First-principles data

crystal	space group	theory	Zn-site V_zz [×10²¹ V/m²]	EFG asymmetry (Zn)	absolute value of eQV_zz/h at the zinc nucleus [MHz]	highest NQR transition frequency for Zn [MHz]
ZnY₃Si₃	Imm2	r2SCAN	1.81	0.16	5.33	1.59